Calculated properties

compound & space group & system & functional & remark & result \\
\hline
clean monoclinic ZrO2(-111) slab & - & I atom (in I3Ti; bonded to Ti) of reacted TiI4 (split into I3Ti (on O and Zr) and I (on Zr)), coverage 0.75 per nm² & PBEsol ΔSCF on r2SCAN+rVV10 geometries & its lab check passed, but had no case like this; other products may be lower & I 3d5/2 core-level binding energy (CLBE, from the surface's pre-adsorption vacuum level, aligned to one measured peak) 624.00 eV \\
α-cristobalite SiO2(101) with 4.9 single silanols per nm² & - & C atom (in C4H10AlO3; bonded to 2 H, O and C) of the adsorbed product of the step O-AlEt2* + O3 → O-AlEt(OOOEt)* (earlier: AlEt3 monomer binds at O-H and loses Et as C2H6), coverage 0.61 per nm² & r2SCAN+rVV10 & the product may have lower forms & d_C-H 1.09 Å; d_C-O 1.43 Å; d(C–C) 1.51 Å; perpendicular height above the outermost heavy atom of the adsorbate-free substrate 1.1 Å \\
wurtzite GaN & P63mc & Rh atom occupying a Ga lattice site (Rh_{Ga}), charge +2, atom: N with 1 Rh at 1.92 Å and 3 Ga at 2.02 Å, 1.9 Å from the defect & r2SCAN ΔSCF & such values missed their lab check & initial-state contribution to the N 1s core-level shift relative to the perfect crystal 2.15 eV \\
the reaction IrO(acac)* → Ir(acac)* + O* on Ir(100) & - & acac: acetylacetonate & r2SCAN+rVV10//rev-vdW-DF2 & the same calculation in rev-vdW-DF2 missed its lab check & intrinsic activation energy of the surface step, from the adsorbed reactant 0.76 eV \\
zinc-blende GaP & F-43m & Cd on Ga's site next to Mg on Ga's site, charge -1, spin 1/2, about Cs symmetry, nucleus: Ga with 4 P at 2.30 to 2.37 Å, 2.3 Å from the atom with the most spin, mean of 2 alike & PBEsol on HSE06 geometries & - & integrated spin magnetization in the atom's Voronoi volume 0.003 electrons \\
monoclinic Ga2O3 & - & C atom occupying an O lattice site (C_{O}), charge -1, spin 1/2, on the O site with 3 Ga at a mean 1.87 Å, about Cs symmetry & PBEsol on HSE06 geometries & - & combined contribution of all carbon atoms to the net spin magnetisation 0.75 electrons; combined contribution of all gallium atoms to the net spin magnetisation 0.05 electrons; combined contribution of all oxygen atoms to the net spin magnetisation 0.20 electrons \\
amorphous Ga-Zn mixed oxide with a molar Ga-to-Zn ratio of 2:1 & - & Ga atom (bonded to 4 O; 2.73 Å from the defect) at an O vacancy (charge +2; the missing O was bonded to 3 Ga; nearest metals Ga at 2.7 Å, Ga at 2.7 Å, Ga at 3.3 Å, Zn at 3.3 Å and Ga at 3.3 Å) & LAK on r2SCAN geometries & such values missed their lab check; a learned potential made the glass & C_Q(⁷¹Ga) 31.5 MHz \\
cubic Sc2O3 & Ia-3 & Al atom occupying a Sc lattice site (Al_{Sc}), on the Sc site with 6 O neighbours at a mean 2.12 Å, net spin 0 μB at charge 0 and 1 μB at charge -1 & HSE & - & (0/-) acceptor level above the valence band 5.58 eV; (0/-) acceptor level below the conduction band 0.13 eV \\
initially bare α-Al2O3(1-102), after replacing 0.8 O per nm² by S & - & reaction O(surface) + H2S(g) → S(surface) + H2O(g), 1.22 nm² cell & RPBE//r2SCAN+rVV10 & not checked against measurements & mean differential reaction energy over the range from zero to this coverage 0.61 eV \\
Al4Ca & I4/mmm & rearranged defect that began as C on Al's site, begun on the 4d Al site & GGA-PBEsol & not checked against measurements; a host atom left its site as it relaxed; may depend on the cell's size & defect formation energy relative to the lowest-energy C site at the Al-rich limit where a native defect becomes spontaneous 0.73 eV; defect formation energy relative to the lowest-energy C site at the Ca-rich limit where a native defect becomes spontaneous 0.45 eV; formation energy relative to the most stable C site, at the midpoint of the chemical potential range 0.45 eV \\
fluorinated (-111) facet of m-ZrO2 carrying 18.0 F per square nanometre & - & reaction ZrI* + F* + HI(g) → ZrI2* + HF(g) at a top Zr atom (originally bonded to 6 F; already out on the surface, 6.4 Å from its lattice site), in a rebuilt form of the surface, 1.33 nm² cell & RPBE//r2SCAN+rVV10 & not checked against measurements; a state may be metastable; the surface has many rebuilt forms, and lower ones may exist; the surface is metastable, as it has a lower form & reaction energy for uptake of the ligand 0.48 eV \\
Ni2Si & Pnma & freestanding 0.74-nm-thick (100)-oriented thin film, 18 atomic layers, both faces Ni-terminated and cut 0.63 Å above the next Ni layer, 300 K, current along [010] & r²SCAN & not checked against measurements & ballistic-limit G/W 7.33 G₀/nm; ballistic conductance per unit area 0.767 ×10¹⁵ S/m²; ballistic conductance per unit area normalised by its bulk value 1.18; (σ/τ)/(σ/τ)_bulk at equal constant τ 1.05 \\
amorphous In-Ga-Zn oxide (In:Ga:Zn = 4:1:1) & - & O atom (bonded to 4 In at 2.17 to 2.34 Å), defect-free, quenched sample 6 & r²SCAN & such values missed their lab check; a learned potential made the glass & ¹⁷O QCC (C_Q) -2.73 MHz; η_Q 0.07 \\
one Ne atom on free-standing graphene with a trivacancy & - & - & transition-state theory on HSE06-D3(BJ) on r2SCAN+rVV10 geometries & not checked against measurements; assumes that the spin changes freely; rough, by a factor of ten or more; no tunnelling & log10 of the crossing frequency in s⁻¹ through a single pore from the gas at 1 bar, 25 °C -42.6; log10 of the crossing frequency in s⁻¹ through a single pore from the gas at 1 bar, 400 °C -15.5 \\
wurtzite AlN & P63mc & Ga on Al's site next to Ti on Al's site, charge 0, spin 1/2, about C1 symmetry, nucleus: N with 2 Al at 1.87 Å, 1 Ga at 1.93 Å and 1 Ti at 2.05 Å, 2.05 Å from the atom with the most spin & r2SCAN on HSE06 geometries & in a test radical the isotropic part was over 25% off the all-electron value & ¹⁴N isotropic hyperfine coupling constant -1.91 MHz; ¹⁴N dipolar HFCC A_dip (A∥ = A_iso + 2A_dip) 0.94 MHz \\
gas-phase proton-transfer reaction MoI4 + HCOOH → Mo(HCOO)I3 + HI & - & - & PW6B95-D3(BJ)//ωB97X-D3(BJ) & the same calculation in ωB97M-V missed its lab check on transition metals' reaction enthalpies & ΔH of reaction at 298 K 37.7 kJ mol⁻¹ \\